First-principles data

DFT (r2SCAN) gives alpha-CsPbI3 in Pm-3m an a-axis length of 6.338 Å, a ρ_calc of 4.702 g/cm^3, an average nearest-neighbor distance of 3.431 Å and an average bond length from I to its 2 closest atoms of 3.169 Å. When it is measured, a = 6.289 Å (cubic perovskite). DFT (PBEsol) predicts that HfSnS4(110) surface in #74 (5.1-Å-thick slab) has a valence band maximum below the vacuum level of 5.99 eV. AM05 predicts that an arsenic atom occupying a silicon lattice site (next to 4 Si) in Si3C in #115 ((001)-oriented, in-plane biaxial strain of +1.2%, 1 of 24 sites doped) (remark: doubtful: it includes the strain energy of another functional's geometry) has an energy of substitution of -0.28 eV. DFT (PBEsol) gives a neutral vacancy on the molybdenum sublattice in a sheet of molybdenum disulphide (MoS2) (36-atom supercell, S-rich conditions) (remark: doubtful: it includes the strain energy of another functional's geometry) a defect formation enthalpy ΔH_f of 4.68 eV.